First-principles data

rev-vdW-DF2 run on ordered Sn0.25Ge0.75Te in Cmc21, #36 (remark: doubtful: the cell and its end members may not have kept one structure) finished: energy of mixing from SnTe and GeTe in the Pnma structure = 31.73 meV/atom
PET-OMat-S+D3(BJ) (machine-learned potential) run on ordered InP0.5As0.375Sb0.125 in Cm, #8, Sn-on-In substitution (site 7 of 8), substitution level 1/16 finished: substitution energy = 0.44 eV
GGA-PBEsol run on hP12-WB2, S-on-B substitution (site 3 of 3), substitution level 1/32 finished: density of states within about 0.4 eV of the Fermi level = 0.269 states/eV per atom
LDA run on ordered Sn0.3Ge0.1Si0.6 in R3m, #160, In-on-Sn substitution (site 2 of 3), substitution level 1/12 (remark: doubtful: it includes the strain energy of another functional's geometry) finished: substitution energy = 0.42 eV
r²SCAN-L run on Ti4GaC2 in Cmcm, #63, neutral antisite Ga on the Ti sublattice (14-fold site), 42-atom simulation cell finished: density of states within about 0.4 eV of the Fermi level = 0.518 states/eV per atom
HSE12s run on ordered W0.6Mo0.4S2, neutral S vacancy (site 4 of 5) in a sheet, 30-atom simulation cell finished: theoretical widest gap near the Fermi level = 1.464 eV, theoretical gap between filled and empty levels = 1.464 eV
MACE-MPA-0 (machine-learned potential) run on WPt2Ni in I4/mmm, #139 finished: formation energy = -0.27 eV per atom
r²SCAN run on YNi2Cu4, thin film exposing the (101) face, approximately 8 Å thick, indexed in the ordered unit cell, with Ag on the outermost Cu sites finished: theoretical band gap = 0.00 eV